Simulation summary

Calculations on the (100) surface plane of MgZn$_{4}$O$_{5}$ (space group C2/m) (17.4 Å film) with SevenNet-0 (machine-learned potential) yield a γ$_{surf}$ of 1.59 J m-2.